[DFT-r2SCAN] Al2MgO4 spinel (#227), W_i defect (remark: the guest may have taken a host atom's site): W–O nearest-neighbour bond length for charge +6 = 1.84 Å, W–O nearest-neighbour bond length for charge +5 = 1.84 Å